Nb<sub>4</sub>CoSi (P4/mcc, no. 124)
functional: r2SCAN
resistivity ρ at 300 K: 100 micro-ohm cm